Calculated properties

With r2SCAN+rVV10, we obtain for tricarbonyl(trimethylenemethane)ruthenium adsorbed on a full inhibitor layer of butanal (bound by butanal → C4H7O* + ½ H2; 4.0 per nm²) on clean tungsten (110) surface (cell footprint 1.48 nm²) a minimum interatomic distance between C of the adsorbed molecule and H of the inhibitor layer of 2.63 Å, a z-position of the precursor Ru relative to the top heavy atom of the undisturbed layer of 2.3 Å and a sum of the Bader net atomic charges over the adsorbed molecule of -0.01 e.